formula	symmetry	system	method	remark	electron affinity [eV]	observed
indium manganese gallium fluoride InMnGaF6	P312, No. 149	(11-20) facet, 5.4 Å film	r2SCAN	-	2.40	-
indium aluminum oxide InAlO3	-	(100)-cut slab, about 10 Å thick (on the ordered crystal's own axes), with S for the outermost O	HSE06	-	4.50	-
α-cristobalite SiO2	P41212	(101) surface, 12.3 Å film	PBEsol+D3(BJ)	-	2.59	SiO2 (amorphous): electron affinity 0.9 eV (298 K)
Cd3S2Te	Imm2	(100) surface, 4.3 Å film	HISS+SOC	-	3.26	-
indium gallium selenide InGaSe3	P21/m, No. 11	2D sheet, 2 layers	rVV10	-	4.93	-
lithium gold sulfide LiAuS2	C2/m, No. 12	(100) facet, 10.1 Å film	BLYP	-	5.05	-
copper bismuth oxide CuBiO3	Pnma, No. 62	(100) facet, 6.6 Å film	HISS	doubtful	5.82	-
LaYSc2O6	Pmn21	(110) surface, 9.3 Å film	PBEsol	-	1.51	-
(101)-oriented MgIn2Po4 surface	I-42m, No. 121	11.4 Å film	HSE06	-	4.18	-
LiBaP	P-6m2	(11-20) surface, 17.5 Å film	LAK	-	1.96	-
(100)-oriented tetragonal double perovskite Cs2AgAuCl6 surface	-	3.6 Å film	HISS+SOC	-	4.35	-
(10-11)-oriented trihafnium tetranitride surface	R-3m, No. 166	14.6 Å film	mTASK	-	3.04	-